Simulation summary

β-Si3N4 (+1.5% biaxial strain in the (0001) plane) was studied in PET-OMat-S (machine-learned potential), where its energy relative to the unstrained cell equals 7.711 meV/atom and its mean in-plane stress, positive in tension equals 7.639 GPa.